Computed values

r2SCAN+rVV10 with HSE06 band edges predicts that a C15 YPt2(111) contact to orthorhombic SrV2O6(001) (remark: this method failed a lab check: a barrier's change between two metals on one substrate) has an n-type barrier height of 0.53 eV and a p-type barrier height of 3.68 eV.
r2SCAN with HSE06 band edges predicts that Sb on GaAs(001) (remark: this method failed a lab check: a barrier's change between two contacts on one III–V crystal; this method failed a lab check: a barrier's change between two nitrides or other such compounds on Si or Ge) has an n-type barrier height of 0.73 eV and a p-type barrier height of 0.50 eV. In the lab, Sb on GaAs shows a Schottky barrier for electrons of 0.86 eV (300 K) and a Schottky barrier for holes of 0.66 eV (p-type, no Ga interlayer).